Computed values

Formula  Symmetry  Theory  Mean distance from Au to its 9 nearest neighbours [Å]
Ag7AuSn2Sb2  Fmm2, #42  r2SCAN meta-GGA  2.949